{"compound": "NaLiClBr", "space_group": "R3m", "method": "GGA-PBE", "C33 [GPa]": 46.65, "C44 [GPa]": 13.30, "ν (Hill average)": 0.300, "longitudinal wave speed cL in a polycrystal [km/s]": 3.806, "polycrystalline transverse sound velocity [km/s]": 2.033, "Debye temperature from elastic constants [K]": 241.2}
{"compound": "wurtzite BeTe", "method": "LDA", "C33 [GPa]": 146.7, "C44 [GPa]": 36.42}